DFT results

* monoclinic ordered WSe₀.₂₅Te₁.₇₅ (Pm): rev-vdW-DF2 average distance between W and its 6 nearest neighbours 2.714 Å
* rhombohedral ordered AlAs₀.₅Sb₀.₅ (R3m): revTPSS directional harmonic mean hole mass ⟨1/mh*⟩⁻¹ 0.220 mₑ
* trigonal MnNPSn (P3m1): LAK electronic DOS in a window of about ±0.4 eV centered on the Fermi energy 0.297 states/eV per atom, spin polarization near the Fermi level -4.63 %, largest on-site spin moment 3.165 μB
* trigonal I₆MgSn₂ (P3̄1m): PET-OMat-S+D3(BJ) (machine-learned potential) Voigt–Reuss–Hill shear modulus 10.03 GPa, VRH Young's modulus 26.75 GPa, C11 37.35 GPa, C12 19.02 GPa, C13 22.58 GPa, C33 37.96 GPa
* monoclinic CoFe₂Mn₂NiPt₂ (Pc), superlattice with 2/2 periodicity: GGA-PBEsol (remark: doubtful: the average over energy may be far from the value at the Fermi level itself, and can even change the other way) electronic DOS in a window of about ±0.4 eV centered on the Fermi energy 1.152 states/eV per atom
* tetragonal GeMoSi (I4mm): GGA-PBE (remark: doubtful: it includes the strain energy of another functional's geometry) heat of formation -0.25 eV atom⁻¹
* orthorhombic GeHfO₈SiSn (Cmmm), superlattice with 2/2 periodicity: GGA-PBEsol mean atomic volume 10.4 Å3/atom
* MnFeCoNi2 (Pc), 2 + 2 superlattice: r²SCAN (remark: doubtful: it includes the strain energy of another functional's geometry) heat of formation -0.02 eV atom⁻¹